ZnSe with 20% MgSe, doped with 10^18 cm⁻³ Li, grown at 1000 °C with anion share 1 by our DFT code (r2SCAN) → decimal logarithm of the hole number density per cubic centimetre 17.62, decimal logarithm of the solubility in atoms per cubic centimetre 20.66, supersaturation of the dopant -1.02 eV
GaIrCa2C6 (R3m) by DFT (r2SCAN) → calculated band gap Eg 0.00 eV
CuI doped to 10^15.1 atoms/cm³ with lithium and to 10^15 atoms/cm³ with cadmium (grown at 285 °C, anion share 1) by VASP (PBEsol with hybrid band edges) → decimal logarithm of the hole number density per cubic centimetre 19.30, acceptor ionisation energy 0.150 eV, log10 of the compensating charge density in cm⁻³ 17.23, decimal logarithm of the solubility in atoms per cubic centimetre 21.34, supersaturation of the dopant -0.529 eV
Ru5Y2B4 (Fmmm), (010)-oriented surface by RPBE → RPBE energy barrier for dissociative chemisorption of N2(g) 0.00 eV, activation barrier Ea for N2(ads) dissociation calculated with the RPBE functional 1.08 eV, DFT-RPBE transition state energy for dissociative chemisorption of N2 -0.13 eV, RPBE molecular adsorption energy of N2 -1.21 eV, RPBE dissociative adsorption energy of N2 (adjacent fragments) -1.66 eV